oxygen vacancy (V_O) close to the interface of SnO(001) with amorphous Al2O3, 0.8 Å into the amorphous Al2O3 from interface 2, at a site bonded to 2 Al | r²SCAN+rVV10 (remark: one site in one model; one charge is only metastable; includes a wider rearrangement of the stack; not converged with the cell's size; a lower structure may be missing; the same calculation in HSE06 missed its lab check) | ε(+2/+1) − E_VBM, SnO -0.11 eV | ε(+2/0) − E_VBM, SnO -0.30 eV